Simulation summary

At the r²SCAN level, a neutral vacancy on the arsenic sublattice (site 2 of 4) in orthorhombic In₃Ga₂AlAs₆ (Pmm2, no. 25) (supercell size: 24 atoms, reference: pure elements) shows an energy of formation of 3.03 eV.